Simulation summary

r2SCAN-D4//ωB97X-D3(BJ) run on the gas-phase dissociative ionization e⁻ + SbMe2(OSiMe3) → SbMe(OSiMe3)⁺ + CH3 + 2 e⁻ (remark: not checked against measurements) finished: thermochemical threshold energy at 0 K = 9.39 eV
ωB97M-V//ωB97X-D3(BJ) run on the gas-phase ion-pair formation e⁻ + Hf(vinyl)(NMe2)3 → Hf(vinyl)(NMe2)2⁺ + NMe2⁻ + e⁻ (remark: not checked against measurements) finished: thermochemical threshold energy at 0 K = 9.13 eV
ωB97M-V//ωB97X-D3(BJ) run on the gas-phase dissociative ionization e⁻ + Pt(CO)2(py) → Pt(CO)2 + pyridine⁺ + 2 e⁻, py: pyridine (remark: not checked against measurements) finished: thermochemical threshold energy at 0 K = 9.69 eV
CCSD(T)//ωB97X-D3(BJ) run on gas-phase dissociative ionization e⁻ + SiCl(OMe)3 → Si(OMe)3⁺ + Cl + 2 e⁻ (remark: not checked against measurements) finished: thermochemical threshold energy at 0 K = 11.21 eV
B2GP-PLYP-D3(BJ)//ωB97X-D3(BJ) run on BCl2⁻ formation through loss of neutral NC4H8 in DEA to gaseous BCl2(NC4H8), ligand: pyrrolidino (remark: not checked against measurements) finished: thermochemical threshold energy at 0 K = 4.17 eV
PBE0-D3(BJ)//ωB97X-D3(BJ) run on gas-phase dissociative electron attachment e⁻ + Sb(NEtMe)2(OH) → Sb(NEtMe)(OH)⁻ + NEtMe (remark: not checked against measurements) finished: thermochemical threshold energy at 0 K = 1.25 eV
CCSD(T)//ωB97X-D3(BJ) run on gas-phase dissociative ionization e⁻ + AcOtBu → CH3C(O)OC(CH3)2 + CH3⁺ + 2 e⁻, parent molecule: tert-butyl acetate finished: thermochemical threshold energy at 0 K = 13.58 eV
CCSD(T)//ωB97X-D3(BJ) run on TaF4(OH2)⁺ formation from gas-phase TaF5(OH2) (e⁻ + TaF5(OH2) → TaF4(OH2)⁺ + F + 2e⁻) (remark: not checked against measurements) finished: thermochemical threshold energy at 0 K = 12.90 eV
r2SCAN-D4//ωB97X-D3(BJ) run on gas-phase dissociative ionization e⁻ + YCp2(SH) → YCp2 + SH⁺ + 2 e⁻ (remark: not checked against measurements) finished: thermochemical threshold energy at 0 K = 14.57 eV
ωB97M-V//ωB97X-D3(BJ) run on the gas-phase dissociative ionization e⁻ + PdCpH → PdCp⁺ + H + 2 e⁻ (remark: not checked against measurements) finished: thermochemical threshold energy at 0 K = 9.31 eV
B2GP-PLYP-D3(BJ)//ωB97X-D3(BJ) run on gas-phase ion-pair formation e⁻ + W(CO)5(PMe3) → W(CO)4(PMe3)⁻ + CO⁺ + e⁻ (remark: not checked against measurements) finished: thermochemical threshold energy at 0 K = 14.56 eV
CCSD(T)//ωB97X-D3(BJ) run on gas-phase ion-pair formation e⁻ + AuCl(PMe3) → Au(PMe3)⁺ + Cl⁻ + e⁻ (remark: not checked against measurements) finished: thermochemical threshold energy at 0 K = 6.73 eV